First-principles data

HSE06 run on tetragonal ordered AlAs0.5P0.5 (P-4m2), uniaxial [110] strain of -1.5% finished: calculated bandgap = 1.98 eV
HSE06@PBE run on orthorhombic Cs2SiP2 (Ibam), uniaxial [010] strain of -0.5% finished: calculated bandgap = 2.08 eV
AM05 run on AsSbSTe2, ultrathin sheet, in-plane strain: -1.5%, biaxial finished: calculated bandgap = 0.95 eV
r2SCAN+D3(BJ)+SOC run on rock-salt MgTe, uniaxial [111] strain of -1% finished: calculated bandgap = 0.68 eV [experimental value: unstrained MgTe (phase not stated): band gap = 3.49 eV]